Simulation summary

Task: estimate the DFT (r2SCAN) result for the (010) surface of CoNi (Pnma) (7.9 Å film).
Answer: ⟨dNN⟩ 2.395 angstrom, slab thickness between the outermost nuclei 5.968 angstrom and closest atom–atom distance 2.379 angstrom

Task: estimate the PBEsol+DMFT result for a sheet of HfMoSn2Se8 (C2/m) (2 layers) (remark: not the ground state).
Answer: largest local d moment surviving at long times in the paramagnet 1.260 μB, largest instantaneous d-shell magnetic moment 2.132 μB and ratio of the quasiparticle effective mass to the band mass 1.929

Q: What does hybrid DFT (HSE06) give for BiSb3Si6S18 (P3)?
A: The ρ is 2.865 g/cm^3, the ⟨dNN⟩ is 2.172 angstrom, the lattice parameter a is 8.463 angstrom, the unit-cell parameter c is 12.34 angstrom, the average nearest-neighbor distance around Bi (CN = 3) is 2.576 angstrom and the average nearest-neighbor distance around Sb (CN = 3) is 2.466 angstrom.

Task: estimate the r2SCAN+rVV10 result for substitutional Sr on the La site (Sr_La) in La2NiAl4Ge2 (I4/mmm, No. 139) (1 in 8).
Answer: energy of substitution 0.7 eV

Task: estimate the r2SCAN+D3(BJ)-ATM result for La2ScTe2S2 (I4/mmm, No. 139).
Answer: DOS within ~0.2 eV of EF 0.623 states/eV per atom

Task: estimate the DFT (r2SCAN) result for BaSrCd2Hg2 (Imm2, No. 44).
Answer: average nearest-neighbor distance around Cd (CN = 6) 3.101 angstrom

Q: What does DFT-PBEsol give for La5P4S (I4/mmm, No. 139)?
A: The V/N is 26 Å³ per atom.

Q: What does hybrid DFT (HSE06) give for Fe4Pt4Ni (I4/mmm, No. 139) (remark: doubtful: it includes the strain energy of another functional's geometry)?
A: The heat of formation is -0.4 eV atom⁻¹.